## adsorbed titanium atom on freestanding single-layer WS2 (2H phase) under a biaxial tensile strain of 4%
hybrid DFT (HSE06) results
remark: such sites, shapes and spins missed their lab check
net spin moment (charge +2): 2 μB
distance from the Ti atom to its nearest neighbour, S (charge +2): 2.46 Å
height of the Ti atom above the sheet's outer atomic plane (charge +2): 1.51 Å
Bader charge of the Ti atom (charge +2): 1.42 e
net spin moment (charge +1): 3 μB
distance from the Ti atom to its nearest neighbour, S (charge +1): 2.46 Å

## dissociative ionization of gas-phase MoSCl2 by electron impact to give MoCl2⁺ + S + 2e⁻
r2SCAN-D4//ωB97X-D3(BJ) results
remark: not checked against measurements
thermochemical threshold energy at 0 K: 13.31 eV